When K2PbSnBr2Cl4 (space group P2_1/m) is calculated with r²SCAN+rVV10, the net moment is 0.00 μB per atom.
When HgIn2SnP4 (space group I-4) is calculated with PBEsol, the net moment is 0.00 μB per atom.
When CoGaAl2 (space group P4_2/mnm) is calculated with r²SCAN+rVV10, the net moment is 0.00 μB per atom.
We ran r²SCAN+rVV10 on CuMgBeInTe4 (space group I-4) and found that its net moment is 0.00 μB per atom.
When NaBaHfSbO6 (space group P42/mmc) is calculated with HSE06, the net moment is 0.00 μB per atom.
We ran OFR2 on TiSi39C40 (space group Pm) and found that its net moment is 0.00 μB per atom.
We ran r2SCAN on Nb5GaGe3 (space group P6_3/mcm) and found that its net moment is 0.00 μB per atom.
We ran r2SCAN on LuMoO3 (space group Pnma) and found that its net moment is 0.00 μB per atom.
We ran r2SCAN on Tb4WGa12 (space group Im-3m) (remark: 4f moments left out) and found that its net moment is 0.00 μB per atom.
We ran r²SCAN+rVV10 on In5Bi2Te (space group Cm) and found that its net moment is 0.00 μB per atom.
We ran r²SCAN+rVV10 on K5Bi4InSe2S8 (space group R-3m) and found that its net moment is 0.00 μB per atom.
When Lu5Tl4B8 (space group R-3m) is calculated with r²SCAN+rVV10, the net moment is 0.00 μB per atom.
We ran rev-vdW-DF2 on BiSc4Se3 (space group P4/nmm) and found that its net moment is 0.00 μB per atom.
We ran r²SCAN+rVV10 on SiTeSe (space group I2_12_12_1) and found that its net moment is 0.00 μB per atom.
When scheelite-type yttrium vanadate (space group I4_1/a) is calculated with r²SCAN+U, the net moment is 0.00 μB per atom.
We ran r²SCAN+U+rVV10 on CuReO4 (space group P-43m) and found that its net moment is 0.00 μB per atom.
We ran r2SCAN on HeNi4P12 (space group Im-3) and found that its net moment is 0.00 μB per atom.
When Ba20OTe19 (space group P-1) is calculated with r²SCAN+rVV10, the net moment is 0.00 μB per atom.
When RbSc13Ti6S32 (space group P-1) is calculated with r²SCAN+rVV10, the net moment is 0.00 μB per atom.
We ran r2SCAN on MnGa2S4 (space group I-4) and found that its net moment is 0.00 μB per atom.
When aluminium monotelluride (space group P6_3/mmc) is calculated with HSE06, the net moment is 0.00 μB per atom.
When In6Ga7BiP14 (space group R3) is calculated with r²SCANh, the net moment is 0.00 μB per atom.
When MgS2 (space group Pa-3) is calculated with HSE06, the net moment is 0.00 μB per atom.
When CaGaN (space group P4/nmm) is calculated with r²SCAN+rVV10, the net moment is 0.00 μB per atom.